Calculated properties

When an O atom (bonded to 2 In and 1 Ga; 2.77 Å from the defect) at interstitial H (charge -1; as H on metal; nearest metals Ga at 1.6 Å, Zn at 2.0 Å, Ga at 2.8 Å, In at 3.0 Å and Ga at 3.3 Å) in amorphous InGaZnO4 (a-InGaZnO4) is calculated with HSE06 on r²SCAN geometries (remark: such values missed their lab check; a learned potential made the glass; usually not the lowest form at this charge; includes a lasting rearrangement of the glass), the ¹⁷O C_Q is 4.60 MHz.
We ran HSE06 ΔSCF on r²SCAN+rVV10 geometries on a C atom (in C4H10AlO; bonded to 3 H and Al) of reacted AlMe2(OiPr) (split into C4H10AlO (on O) and CH3 (on Si)) on amorphous SiO2 with 4.1 OH groups/nm² (coverage = 0.69/nm2) (remark: not checked against measurements; one small patch, and a learned potential made the glass; the surface is metastable, as it has a lower form; other products may be lower) and found that its C 1s core-electron binding energy shift (ΔCEBE) relative to C attached to 3 H and Al in an isolated (CH3)2AlOCH(CH3)2 molecule is 0.03 eV.
We ran DD-r²SCAN on Ta on Hf's site in monoclinic HfO2 (space group P21/c) (net spin 0 μB at charge +1 and 1 μB at charge 0) (remark: such barriers missed their lab check, and real ones can be far lower) and found that its classical electron capture barrier at charge +1 from the configuration coordinate diagram is 0.16 eV and its activation barrier for capture of an electron at charge +1, Marcus model is 0.13 eV.
We ran r²SCAN+rVV10 on the etch step *NH + HBr(g) → Br (on 1 Si) + *NH-H (HBr splitting its H-Br bond; once the site has reacted with 1 HBr) on adsorbate-free β-Si3N4(10-10) (in-plane cell area of 1.32 nm²) and found that its N-H distance at the transition state (a bond that the reaction forms) is 2.16 Å and its bromine–hydrogen separation in the transition state for the bond that breaks is 1.50 angstrom.
When the dissociation of adsorbed cyclo[CH2CH2CHCHCH] into adsorbed cyclopentadiene and H on the Al-terminated (110) surface of Al3Ti is calculated with harmonic transition-state theory on rev-vdW-DF2 (remark: this method missed its lab check on barriers), the log₁₀ of the forward rate constant kf (s⁻¹) at 200 °C is 4.4, the log₁₀ of the forward rate constant kf (s⁻¹) at 300 °C is 5.9, the log₁₀ of the forward rate constant kf (s⁻¹) at 400 °C is 7.0 and the common logarithm of the rate constant of the back reaction in s⁻¹ per site, at 300 °C and unit coverages is 8.2.
When off-center S on the Au site in Au (gold) (space group Fm-3m) is calculated with LAK + defect scattering theory, the dilute-limit defect resistivity per at.% is 9.54 μΩ cm per at.%.
We ran r²SCAN-D4//ωB97X-D3(BJ) on the gas-phase dissociative electron attachment e⁻ + BMe3(OH2) → BMe2(OH2) + CH3⁻ (remark: not checked against measurements) and found that its thermodynamic threshold energy at 0 K is 4.03 eV.
We ran harmonic transition-state theory on RPBE//rev-vdW-DF2 on Ir(CH2CHCH2)2(CH2CHCH)(ads) → Ir(CH2CHCH2)2(ads) + CH2CHCH(ads) on Ir(211) and found that its log₁₀ of the forward rate constant kf (s⁻¹) at 200 °C is 11.6, its log₁₀ of the forward rate constant kf (s⁻¹) at 300 °C is 11.9, its log₁₀ of the forward rate constant kf (s⁻¹) at 400 °C is 12.1 and its common logarithm of the rate constant of the back reaction in s⁻¹ per site, at 300 °C and unit coverages is 2.4.
When vacancy-compensated Al-doped Pca2₁ Hf0.5Zr0.5O2, Al on 12.5% of cation sites and vacancies on 3.12% of O sites ((001) film, 0% epitaxial strain, one Hf14Zr14Al4O62 SQS supercell) is calculated with GGA-PBEsol (remark: not checked against measurements; the polar phase is strongly distorted; a more distorted form of the stress-free polar phase is lower; linear only in small fields), the average clamped static dielectric constant is 51.1, the film k value (static, out-of-plane, fixed strain) is 99.3, the clamped static relative permittivity along a (long axis) is 21.6, the b-axis static k value at fixed strain is 32.4 and the polar-axis (c) static dielectric constant, strain-clamped is 99.3.
When the reaction of [Zn(H2O)6]²⁺ with NH2OH in water to give [Zn(NH2OH)(H2O)5]²⁺ and H2O (ligand, in any protonation state: hydroxylamine) is calculated with PBE0-D3(BJ)/SMD//B3LYP-D4 with 12 explicit outer waters (remark: the same calculation in ωB97M-V/SMD missed its lab check; the method's mean absolute error on like measurements is 2.2 log units), the log K for binding at 25 °C is 2.0.
When Ti42Si8N50 (amorphous) (spin-unpolarized) is calculated with RPBE on rescaled r²SCAN cells (remark: not checked against measurements; a learned potential made the glass), the ρm is 4.23 g/cm3.
When InP (space group F-43m) (in shear on (001) along [100], other stresses relaxed) is calculated with r²SCAN (remark: past the peak, where the crystal may have given way), the relative change in shear-plane spacing at 30.6% shear strain is 12.5 %.